When the complex formed by Mn incorporated on the Ga sublattice and interstitial H in wurtzite gallium nitride (space group P6_3mc) (charge +1, spin 2, about Cs symmetry, nucleus: Mn with 4 N at 1.89 to 2.43 Å, 1 H at 1.94 Å and 2 Ga at 2.72 Å, part of the defect and with the most spin) is calculated with DD-PBE0 on HSE06 geometries (remark: not checked against measurements), the ⁵⁵Mn quadrupole coupling constant C_Q is -77.7 MHz.